Computed values

Task: estimate the r2SCAN result for the (110) surface of kesterite Cu2ZnSiS4 (I-4).
Answer: specific surface energy 0.71 J m-2